With r2SCAN, we obtain for AgPSe (No. 36) a bulk modulus K of 57 GPa.